First-principles data

Compound & Theory & Remark & 0 K thermochemical limit for the reaction [eV] \\
\hline
gas-phase dissociative electron attachment e⁻ + InMeF → InF⁻ + CH3 & CCSD(T)//ωB97X-D3(BJ) & not checked against measurements & 0.24 \\